{"compound": "SnGeO4", "space_group": "Cmmm", "method": "HSE06", "calculated smallest direct gap [eV]": 2.022}
{"compound": "BaPbHf2O6", "space_group": "P4/mmm", "method": "PBEsol", "calculated smallest direct gap [eV]": 3.573}
{"compound": "HfSiC2", "space_group": "P63mc", "system": "-0.8% (0001) biaxial strain", "method": "HSE06@PBE", "calculated smallest direct gap [eV]": 1.866}
{"compound": "AlBN2", "space_group": "P3m1", "system": "-1.2% (0001) biaxial strain", "method": "LAK", "calculated smallest direct gap [eV]": 6.137}
{"compound": "Li5PS4Cl2", "space_group": "Amm2", "method": "GW (G₀W₀@PBE)", "calculated smallest direct gap [eV]": 4.755}
{"compound": "Hf3SnO8", "space_group": "Amm2", "system": "+1.2% biaxial strain in the (001) plane", "method": "PBE", "calculated smallest direct gap [eV]": 3.029}
{"compound": "GaAlSb2", "space_group": "P-4m2", "system": "+3% axial strain along [110] at fixed cross-section", "method": "GW (G₀W₀@PBE)", "calculated smallest direct gap [eV]": 0.564}
{"compound": "hexagonal zinc(II) selenide", "system": "+2% (0001) biaxial strain", "method": "GW (G₀W₀@PBE)", "calculated smallest direct gap [eV]": 1.996, "measured": "unstrained ZnSe (hexagonal, P63mc): band gap 2.79 eV"}